First-principles data

Compound & Space group & Case & Functional & Remark & Result \\
\hline
hexagonal vanadium disilicide & #180 & oxygen atoms inserted at random interstitial positions, 12.2 for every 100 sites of the host lattice, starting from ferromagnetic order & r2SCAN on PBEsol geometries & some moments ended antiparallel, which may not be the lowest order; the interstitials may not be on their most stable site; this functional tends to overestimate metals' moments & site-averaged absolute magnetic moment 0.08 μ_B; highest absolute value of the atom-resolved magnetic moments m$_i$ 1.23 μ_B \\
amorphous Co35W65 & - & melt-quenched, begun with parallel moments & GGA-PBEsol & not fully relaxed; a learned potential made the glass & average absolute local moment 0.01 μ_B; maximum on-site moment magnitude 0.33 μ_B \\